| Crystal | Theory | Remark | Defect formation energy at the boundary minus that of the same defect in bulk TiN [eV] |
|---|---|---|---|
| diffusion of the pair of substitutional O and a vacancy on N sites along the Σ11 (113)[1-10] symmetric tilt grain boundary in rock-salt TiN | GGA-PBEsol | not checked against measurements | -0.97 |